When an O atom (bonded to 1 In and 2 Ga at 1.84 to 2.15 Å) in amorphous InGaZnO4 of low density (5.53 g/cm³) (defect-free, quenched sample 6) is calculated with LAK on r2SCAN geometries (remark: such values missed their lab check; a learned potential made the glass), the ¹⁷O quadrupolar coupling constant C_Q is 5.45 MHz.